{"formula": "Br4 Ce1 H2 Y1", "sg": "P6̄m2, hexagonal", "xc": "r2SCAN+rVV10", "electron density of states mass [m_e]": 28, "effective density of conduction states at 300 K [per cm³]": 3.6e+21, "distance to the next conduction band of its spin [eV]": 0.00, "hole density of states mass [m_e]": 19, "effective density of valence states at 300 K [per cm³]": 2.1e+21, "distance to the next valence band of its spin [eV]": 0.00}
{"formula": "Bi5 Hg2 In1", "sg": "Cm, monoclinic", "xc": "r2SCAN+rVV10", "formation energy [eV per atom]": 0.1}